Computed values

Task: estimate the one-shot HSE06 on r2SCAN+rVV10 orbitals and geometries result for a free-standing (001) slab of polar orthorhombic (Pca21) HfO2 with 6 cation layers ([001] polar axis, 1×2 in-plane cell, 3 F⁻ per 52 Å² cell added to the positive side, each paired with one F replacing O on the negative side) (remark: not checked against measurements; includes the effect of the field from its faces' net charge; it may have no barrier to the lower form; rough, as the bare film leaves this phase; only metastable).
Answer: E(modified film + released H2O) − E(bare film + consumed HF), per pair of charges added to the faces -1.953 eV